crystal; case; functional; remark; E_seg at the most stable site, relative to a bulk TiSi2 interstitial site (negative = bound) [eV]
interstitial O at the coincidence interface of C54 TiSi2(001) with N-terminated wurtzite AlN(000-1); one solute atom per 0.79 nm², matched at 4:9 surface cells, rotated by 0.1°, AlN strained by 2.5% and 1.9%, with a the shortest axis and c the longest; DFT (r2SCAN); "not checked against measurements; an idealized interface, with no sites tried inside the AlN"; -2.87